Simulation summary

When tetragonal bismuth oxyiodide is calculated with PBEsol's bands and phonons, by Fröhlich's formula, the larger of the electron and hole Fröhlich coupling constants is 2.3.
We ran r2SCAN+rVV10 on Ra4Ba2Au3As3 [P-3m1] and found that its cell volume per atom is 39 Å³ per atom.
We ran DFT (r2SCAN) on LiOsO3 [Pnma] and found that its ρ_calc is 8.36 g/cm3, its formation energy ΔEcp relative to the most competing phases is 15 meV per atom and its cohesive energy of the solid is 5.15 eV atom⁻¹.
When LuNiPb [P-62m] is calculated with DFT-PBEsol, the net magnetization is 0.0 μB per atom.